{"compound": "gaseous Mo(OMe)4", "system": "name: tetramethoxomolybdenum", "method": "G0W0@ωB97X-D3(BJ)//ωB97X-D3(BJ)", "remark": "not checked against measurements; a ground state's spin is unsure", "binding energy of occupied level 1 (counted from the highest, with levels of like energy grouped) [eV]": 6.7, "binding energy of occupied level 2 (counted from the highest, with levels of like energy grouped) [eV]": 10.2, "binding energy of occupied level 3 (counted from the highest, with levels of like energy grouped) [eV]": 10.5, "binding energy of occupied level 4 (counted from the highest, with levels of like energy grouped) [eV]": 10.8, "binding energy of occupied level 5 (counted from the highest, with levels of like energy grouped) [eV]": 11.6, "binding energy of occupied level 6 (counted from the highest, with levels of like energy grouped) [eV]": 12.1}
{"compound": "the aqueous conversion of [Ce(H3SiO4)(OH)(H2O)6]²⁺ (square antiprismatic, singlet, ligand bound by 1 O, protonated at O ×3) to [Ce(H3SiO4)(OH)(H2O)4]²⁺ (octahedral, singlet, ligand bound by 1 O, protonated at O ×3)", "system": "balanced by liquid water; ligand, in any protonation state: silicate", "method": "r2SCAN-D4/SMD//B3LYP-D4 with no outer waters", "remark": "not checked against measurements", "standard Gibbs energy change at 25 °C [kJ/mol]": 17.2}
{"compound": "intermetallic Al₂Sc", "space_group": "Fd-3m", "system": "freestanding 0.62 nm (110) film, 5-atomic-layer slab with two Al-terminated surfaces", "method": "r²SCAN", "remark": "magnetic here, unlike the bulk, perhaps spuriously", "relaxed interlayer spacing (layers 1 and 2 from the top) [Å]": 1.181, "relaxed interlayer spacing (layers 2 and 3 from the top) [Å]": 1.434, "relaxed interlayer spacing (layers 3 and 4 from the top) [Å]": 1.434}
{"compound": "molybdenum interstitial in amorphous Sc₂O₃", "system": "q = +4 e, averaged over the simulation cells", "method": "PBEsol on r2SCAN geometries", "remark": "not checked against measurements; a learned potential made the glass; a lower path may be missing", "barrier to migrate 10 Å from its lowest site [eV]": 4.99}
{"compound": "α-AlF₃ (01-12) surface with one additional AlF₃ unit on it", "system": "reaction Al* + 3 F* + 3 CH3COOH(g) → Al(CH3COO)3(g) + 3 HF(g) at the added Al atom (originally bonded to 5 F), 1.92 nm² surface cell", "method": "RPBE//r2SCAN+rVV10", "remark": "r2SCAN+rVV10 missed its lab check on which materials etch", "overall reaction energy per atom removed [eV]": 1.99}
{"compound": "reaction Ni(CH2CHCH2)(Cp)* → Ni(CH2CHCH2)* + (Cp)* on Ni-terminated δ-Ni2Si(100) (axes b < a < c) precovered with 4.8 I per nm²", "system": "surface cell area 1.05 nm²", "method": "harmonic transition-state theory on RPBE//rev-vdW-DF2", "remark": "the layer rearranges into a higher form than its reference, and a lower one may exist; may be too fast, as any rise to the separated fragments isn't counted; the reactant is unbound in this method, so this means little", "log10 of the forward rate constant in s⁻¹ (200 °C)": -10.9, "log10 of the forward rate constant in s⁻¹ (300 °C)": -7.0, "log10 of the forward rate constant in s⁻¹ (400 °C)": -4.3}
{"compound": "reaction HCOOH* → HCO* + OH* on Rh(211) precovered with 1.7 (MeCp) per nm²", "system": "surface cell area 1.78 nm²", "method": "optB88-vdW//rev-vdW-DF2", "remark": "the same calculation in rev-vdW-DF2 missed its lab check on clean surfaces' barriers; the layer has a lower arrangement that the search missed", "activation barrier from the adsorbed reactant [eV]": 0.52}
{"compound": "gaseous InI3", "system": "name: indium triiodide", "method": "binary-encounter-Bethe (BEB) theory on Hartree-Fock orbitals with an ωB97M-V threshold", "remark": "this method missed its lab check", "peak total electron-impact ionization cross section [Å²]": 19.0}
{"compound": "amorphous In-Zn oxide (In:Zn = 1:2)", "system": "Zn atom (with a share of the trapped electrons; neighbours O at 1.96, 2.02 and 2.06 Å; nearest metal Zn at 2.46 Å; 1.78 Å from the defect) at an O vacancy holding one H (charge -1; as H on metal; the missing O was bonded to 5 Zn; nearest metals Zn at 1.8 Å, Zn at 1.9 Å, Zn at 2.1 Å, Zn at 2.2 Å and Zn at 2.3 Å)", "method": "HSE06 on r2SCAN geometries", "remark": "such values missed their lab check; a learned potential made the glass; it may ionize in a larger cell; metals trap two of the electrons, and in HSE06 such forms are almost never as stable as charge +1", "quadrupole coupling C_Q of ⁶⁷Zn [MHz]": -15.5, "field-gradient asymmetry η": 0.28}
{"compound": "amorphous SiO₂ with a surface OH concentration of 4.1 × 10¹⁴ cm⁻²", "system": "etch step (*O)3Si(OH) + HF(g) + H2O(g) → (*O)2SiF(OH) + *OH + H2O(g) (HF breaking the Si-O back bond, with H2O as the proton's relay), Si site with initial Si–O bond lengths of 1.60, 1.63, 1.64 and 1.64 Å, cell area 1.45 nm²", "method": "ωB97M-V//r2SCAN+rVV10", "remark": "not checked against measurements; one patch of a glass that a learned potential made; one site of one small amorphous model; the surface is metastable, as it has a lower form", "co-adsorption energy of both molecules before reaction (negative if bound) [eV]": -1.22, "reaction energy (from the separated reactants to the separated products) [eV]": 0.05, "reaction energy (from the separated reactants to the separated products, at the best site found) [eV]": -1.64, "reaction energy (from the separated reactants to the adsorbed products, before desorption) [eV]": -0.65}
{"compound": "reaction H2O2* → 2 OH* on Ir(111) precovered with 1.9 hfac per nm²", "system": "1.61 nm² cell, hfac: hexafluoroacetylacetonate", "method": "RPBE//rev-vdW-DF2", "remark": "the layer rearranges into a higher form than its reference, and a lower one may exist; the saddle has no imaginary mode on a rigid slab; the saddle is mainly another motion than the bond's breaking", "reverse activation barrier from the separately adsorbed products [eV]": 1.98}
{"compound": "subsurface interstitial O under the Ru(10-11) surface", "system": "the most weakly bound atom of an adsorbed layer of 10.6 O atoms/nm² (7 per cell), with the others left on the surface, most stable site 2.15 to 4.3 Å deep", "method": "BEEF-vdW on rescaled rev-vdW-DF2 geometries", "remark": "the same calculation in rev-vdW-DF2 missed its lab check on pure metals", "energy relative to O on the surface [eV]": 2.75}
{"compound": "ScAl", "space_group": "Pm-3m", "system": "Pd migration by the vacancy mechanism, on Sc's site, paired with a vacancy of Sc", "method": "PBEsol on r2SCAN geometries", "remark": "the same calculation in r2SCAN missed its lab check; the whole cell distorts, so it may depend on the cell's size; may not be converged with the cell's size; an upper bound", "activation energy of diffusion at a fixed vacancy concentration [eV]": 1.53}
{"compound": "I-doped wurtzite CdS (P6₃mc) with I on 1.39% of the S sites (2.8×10²⁰ cm⁻³)", "system": "periodic doping, neutral charge state, lattice vectors held at pristine r2SCAN+rVV10 values, SOC off", "method": "TASK on r2SCAN geometries", "remark": "the same calculation in HSE06 missed its lab check", "rise of the absorption edge (undoped host with as many electrons in rigid bands) [eV]": 0.664, "optical effective mass (undoped host with as many electrons in rigid bands) [m_e]": 0.332, "unscreened plasma energy (undoped host with as many electrons in rigid bands) [eV]": 1.07}
{"compound": "Al(CH₃)₂Cl* → Al(CH₃)Cl* + CH₃* on CH₃-precovered (7.5 nm⁻²) Al/Ni-terminated NiAl(110)", "system": "surface cell area 0.94 nm²", "method": "rev-vdW-DF2", "remark": "this method missed its lab check on clean surfaces' barriers; the layer has a lower arrangement that the search missed; the barrier may be far too high, as the path may not begin at the reactant's lowest pose; the saddle has no imaginary mode on a rigid slab; the layer rearranges into a higher form than its reference, and a lower one may exist", "energy of the transition state relative to the gas-phase reactant [eV]": 0.52}
{"compound": "bixbyite In₂O₃", "space_group": "Ia-3", "system": "Sn substitutional on In paired with a C substitutional on O, charge 0, spin 1/2, on the In site with 6 O at a mean 2.18 Å, about C1 symmetry, nucleus: In with 5 O at 2.12 to 2.29 Å and 1 C at 2.40 Å, 2.4 Å from the atom with the most spin", "method": "DD-PBE0 on HSE06 geometries", "remark": "the isotropic part lacks core polarization", "isotropic ¹¹⁵In hyperfine coupling a [MHz]": 432, "axial ¹¹⁵In hyperfine coupling b (A∥ = a + 2b) [MHz]": 44.1}